We ran HSE06 on rock-salt ZnO (space group Fm-3m) (+1.5% uniaxial strain along [001]) and found that its computed Eg^dir is 3.765 eV. As measured, unstrained ZnO (wurtzite, P63mc) has a band gap of 3.37 eV (bulk). When zinc-blende AlP (space group F-43m) (+3% shear strain between [110] and [001]) is calculated with r2SCAN+D3(BJ)-ATM (remark: without LO-TO splitting), the top zone-centre optical mode is 448 cm⁻¹. As measured, unstrained AlP (F-43m) has a zone-centre TO phonon of 13.2 THz. We ran PBEsol on NiGe (space group P2_13) (on the lattice of RhGe) and found that its average nearest-neighbour interatomic distance is 2.449 Å and its Ni-site bond length averaged over the 13 nearest neighbours is 2.771 Å. We ran BEEF-vdW on PbZnSe2 (space group Cm) and found that its conduction-band effective mass is 0.65 m0.